Calculated properties

r2SCAN meta-GGA gives Al₃Zn₈Ba₃ (space group #71) a bare intraband plasma frequency ħω_p of 3.62 eV, a lowest principal unscreened plasma frequency of 2.77 eV, a lowest-energy plasmon of 10.51 eV, a localized surface plasmon resonance quality factor −ε1/ε2 at 633 nm of 0.19, an opaque-surface solar absorptance α_sol of 36 % and a daylight transmittance of a 10 nm film of 19 %.
r²SCAN+rVV10 predicts that ZnSr₂P (space group #38) has a bare intraband plasma frequency ħω_p of 2.29 eV, a lowest principal unscreened plasma frequency of 0.89 eV, a lowest-energy plasmon of 11.95 eV, an opaque-surface solar absorptance α_sol of 63 %, a daylight transmittance of a 10 nm film of 34 % and a bandwidth of hyperbolic dispersion of 0.88 eV.
r2SCAN meta-GGA predicts that orthorhombic Re₂U has a bare intraband plasma frequency ħω_p of 3.12 eV, a lowest principal unscreened plasma frequency of 2.78 eV, a lowest-energy plasmon of 17.46 eV, a localized surface plasmon resonance quality factor −ε1/ε2 at 633 nm of 0.07, an opaque-surface solar absorptance α_sol of 33 % and a daylight transmittance of a 10 nm film of 11 %.
r2SCAN meta-GGA gives CoCeSb₂ (space group #129) a bare intraband plasma frequency ħω_p of 3.52 eV, a lowest principal unscreened plasma frequency of 1.46 eV, a lowest-energy plasmon of 15.60 eV, a localized surface plasmon resonance quality factor −ε1/ε2 at 633 nm of 0.26, an opaque-surface solar absorptance α_sol of 44 % and a daylight transmittance of a 10 nm film of 34 %.
r2SCAN meta-GGA predicts that ZnAu₉Ag₂ (space group #123) has a bare intraband plasma frequency ħω_p of 7.58 eV, a lowest principal unscreened plasma frequency of 7.42 eV, a localized surface plasmon resonance quality factor −ε1/ε2 at 633 nm of 4.4, an opaque-surface solar absorptance α_sol of 19 %, a daylight transmittance of a 10 nm film of 59 % and a bandwidth of hyperbolic dispersion of 0.00 eV.
r2SCAN meta-GGA gives Sc2VInN (space group P4/mmm) a bare intraband plasma frequency ħω_p of 2.43 eV, a lowest-energy plasmon of 14.23 eV, an opaque-surface solar absorptance α_sol of 53 %, a daylight transmittance of a 10 nm film of 22 %, a bandwidth of hyperbolic dispersion of 0.00 eV and a mean ε2 over 800–2500 nm (interband only, no Drude term) of 19.
r2SCAN meta-GGA predicts that RuMoWV (space group #216) has a bare intraband plasma frequency ħω_p of 5.52 eV, a lowest-energy plasmon of 10.70 eV, an opaque-surface solar absorptance α_sol of 35 %, a daylight transmittance of a 10 nm film of 11 % and a mean ε2 over 800–2500 nm (interband only, no Drude term) of 47.
r²SCAN+rVV10 gives Pa2PI2 (space group P-3m1) a bare intraband plasma frequency ħω_p of 1.75 eV, a lowest principal unscreened plasma frequency of 0.23 eV, a lowest-energy plasmon of 17.27 eV, an opaque-surface solar absorptance α_sol of 67 %, a daylight transmittance of a 10 nm film of 60 % and a bandwidth of hyperbolic dispersion of 0.00 eV.
r2SCAN meta-GGA gives PrAg2Ge2 (space group I4/mmm) a bare intraband plasma frequency ħω_p of 4.35 eV, a lowest principal unscreened plasma frequency of 4.00 eV, a lowest-energy plasmon of 14.00 eV, a localized surface plasmon resonance quality factor −ε1/ε2 at 633 nm of 0.01, an opaque-surface solar absorptance α_sol of 45 % and a daylight transmittance of a 10 nm film of 31 %.
r2SCAN meta-GGA gives In₁₅Sc₄Y (space group #123) a bare intraband plasma frequency ħω_p of 5.68 eV, a lowest-energy plasmon of 12.19 eV, a localized surface plasmon resonance quality factor −ε1/ε2 at 633 nm of 0.59, an opaque-surface solar absorptance α_sol of 31 %, a daylight transmittance of a 10 nm film of 18 % and a bandwidth of hyperbolic dispersion of 0.00 eV.
r2SCAN meta-GGA gives antiperovskite AlPr₃C (space group #221) a bare intraband plasma frequency ħω_p of 2.04 eV, a lowest-energy plasmon of 7.12 eV, an opaque-surface solar absorptance α_sol of 50 %, a daylight transmittance of a 10 nm film of 20 % and a mean ε2 over 800–2500 nm (interband only, no Drude term) of 23.
r2SCAN meta-GGA gives Co₄LaP₁₂ (space group #204) a bare intraband plasma frequency ħω_p of 2.51 eV, an opaque-surface solar absorptance α_sol of 54 %, a daylight transmittance of a 10 nm film of 27 % and a mean ε2 over 800–2500 nm (interband only, no Drude term) of 22.